Computed values

With r2SCAN+rVV10, we obtain for pyrite-type CdSe2 (at T = 300 K) a lattice thermal conductivity of 1.7 W/(m K), an isotopically pure lattice thermal conductivity of 1.7 W/(m K), a lattice thermal conductivity in 100 nm grains of 1.2 W/(m K), a lattice thermal diffusivity of 1.0 mm²/s, an isochoric heat capacity of 1.64 MJ/(m³ K) and a heat capacity weighted anharmonic linewidth percent of frequency of 4.5.
With r2SCAN meta-GGA, we obtain for FeAsSe in P21/c (at 600 K) a lattice thermal conductivity within one 100 nm grain (a) of 8.3 W/(m K), a lattice thermal conductivity within one 100 nm grain (b) of 8.7 W/(m K) and a lattice thermal conductivity within one 100 nm grain (c) of 8.6 W/(m K).
With HSE06 + spin-orbit coupling, we obtain for electrons in AsTeSe2 in P1 a highest power factor over relaxation time (300 K) of 7.7 ×10¹⁰ W/(m K² s), a highest power factor over relaxation time (600 K) of 23 ×10¹⁰ W/(m K² s) and a highest power factor over relaxation time (900 K) of 40 ×10¹⁰ W/(m K² s).
Calculations on AgZn2GaSe4 in Pm (at 300 K) with r2SCAN meta-GGA yield a lattice thermal conductivity of 1.5 W/(m K), an isotopically pure lattice thermal conductivity of 1.6 W/(m K), a lattice thermal conductivity in 100 nm grains of 1.2 W/(m K), a lattice thermal diffusivity of 0.93 mm²/s, an isochoric heat capacity of 1.65 MJ/(m³ K) and a heat capacity weighted anharmonic linewidth percent of frequency of 3.8.
Calculations on conduction electrons in Ba3Hf2O7 in I4/mmm with r2SCAN + spin-orbit coupling yield a highest power factor over relaxation time (with a coefficient of at least 100 microvolt per K, 300 K) of 12 ×10¹⁰ W/(m K² s).
With r2SCAN+rVV10, we obtain for K4ZrTe4 in P42/nmc a mean phonon frequency (K) of 97 cm-1, a mean phonon frequency (Zr) of 185 cm-1 and a mean phonon frequency (Te) of 78 cm-1.
With r2SCAN and r2SCAN+rVV10, we obtain for GaTe in R3m a largest Pockels coefficient of 2.45 pm/V, a largest n3r of 69.1 pm/V and a largest n3r over the permittivity along the field of 6.04 pm/V.
Calculations on Mn3SiO4F2 in Pnma with r2SCAN+U yield a rms displacement at 298 K (O, a) of 0.093 Å, a rms displacement at 298 K (O, b) of 0.089 Å, a rms displacement at 298 K (O, c) of 0.080 Å, a rms displacement at 298 K (F, a) of 0.101 Å, a rms displacement at 298 K (F, b) of 0.118 Å and a rms displacement at 298 K (F, c) of 0.113 Å.